crystal, symmetry, system, theory, result
WNiP(210) slab, No. 62, -, "learned potential, on a structure that it relaxed and DFT didn't", "adsorption energy of C by a learned potential, which relaxed the structure 2.52 eV; adsorption energy of O by a learned potential, which relaxed the structure -0.56 eV; adsorption energy of C less that of O by a learned potential, which relaxed the structure 3.08 eV"
MoFeP2(0001) slab, No. 194, -, "learned potential, on a structure that it relaxed and DFT didn't", "adsorption energy of C by a learned potential, which relaxed the structure 1.80 eV; adsorption energy of O by a learned potential, which relaxed the structure -0.71 eV; adsorption energy of C less that of O by a learned potential, which relaxed the structure 2.51 eV"
TbCoGe2(010) slab, No. 63, -, "PET-MAD, on a structure that it relaxed and DFT didn't", "adsorption energy of C by a learned potential, which relaxed the structure 2.18 eV; adsorption energy of CH3 by a learned potential, which relaxed the structure 0.51 eV; adsorption energy of C less that of CH3 by a learned potential, which relaxed the structure 1.66 eV"
ErNiIn2, Cmcm, (010) surface, "PET-MAD, on a structure that it relaxed and DFT didn't", "adsorption energy of C by a learned potential, which relaxed the structure 2.34 eV; adsorption energy of CH3 by a learned potential, which relaxed the structure 0.31 eV; adsorption energy of C less that of CH3 by a learned potential, which relaxed the structure 2.04 eV"
Fe2SiP, P21, (111) surface, "learned potential, on a structure that it relaxed and DFT didn't", "adsorption energy of C by a learned potential, which relaxed the structure 2.04 eV; adsorption energy of O by a learned potential, which relaxed the structure -0.51 eV; adsorption energy of C less that of O by a learned potential, which relaxed the structure 2.55 eV"
ThInPo, P4/nmm, (001) surface, "PET-MAD, on a structure that it relaxed and DFT didn't", "adsorption energy of C by a learned potential, which relaxed the structure 3.31 eV; adsorption energy of CO by a learned potential, which relaxed the structure -0.39 eV; adsorption energy of C less that of CO by a learned potential, which relaxed the structure 3.69 eV"
LaIrAgSn2(001) slab, No. 129, -, "learned potential, on a structure that it relaxed and DFT didn't", "adsorption energy of C by a learned potential, which relaxed the structure 3.08 eV; adsorption energy of CH3 by a learned potential, which relaxed the structure 0.93 eV; adsorption energy of C less that of CH3 by a learned potential, which relaxed the structure 2.15 eV"
Rh2HfSn(112) slab, No. 139, -, "learned potential, on a structure that it relaxed and DFT didn't", "adsorption energy of C by a learned potential, which relaxed the structure 3.18 eV; adsorption energy of O by a learned potential, which relaxed the structure -0.59 eV; adsorption energy of C less that of O by a learned potential, which relaxed the structure 3.76 eV"
LaIrInGe2(001) slab, No. 129, -, "learned potential, on a structure that it relaxed and DFT didn't", "adsorption energy of C by a learned potential, which relaxed the structure 2.18 eV; adsorption energy of CH3 by a learned potential, which relaxed the structure 0.34 eV; adsorption energy of C less that of CH3 by a learned potential, which relaxed the structure 1.83 eV"
NiCuZn(001) slab, No. 99, -, "PET-MAD, on a structure that it relaxed and DFT didn't", "adsorption energy of C by a learned potential, which relaxed the structure 2.18 eV; adsorption energy of O by a learned potential, which relaxed the structure 0.11 eV; adsorption energy of C less that of O by a learned potential, which relaxed the structure 2.07 eV"
LaRh2P2, P4/nmm, (100) surface, "PET-MAD, on a structure that it relaxed and DFT didn't", "adsorption energy of C by a learned potential, which relaxed the structure 2.56 eV; adsorption energy of CH3 by a learned potential, which relaxed the structure 0.23 eV; adsorption energy of C less that of CH3 by a learned potential, which relaxed the structure 2.33 eV"
LaIrZnSnGe(101) slab, No. 129, -, "learned potential, on a structure that it relaxed and DFT didn't", "adsorption energy of C by a learned potential, which relaxed the structure 3.25 eV; adsorption energy of CH3 by a learned potential, which relaxed the structure 0.63 eV; adsorption energy of C less that of CH3 by a learned potential, which relaxed the structure 2.62 eV"
YPt6B2(0001) slab, No. 166, -, "learned potential, on a structure that it relaxed and DFT didn't", "adsorption energy of C by a learned potential, which relaxed the structure 3.53 eV; adsorption energy of CH3 by a learned potential, which relaxed the structure 0.20 eV; adsorption energy of C less that of CH3 by a learned potential, which relaxed the structure 3.33 eV"